Simulation summary

rubidium dysprosium silver telluride (RbDy2Ag3Te5) in Cmcm, No. 63
functional: r2SCAN+rVV10 shifted to the HSE06 gap
refractive index at long wavelengths: 2.90
electronic permittivity: 8.42
refractive index at 589 nm: 3.56
birefringence at long wavelengths: 0.178
birefringence at 589 nm: 0.282
onset of direct absorption at 1 per μm: 2.06 eV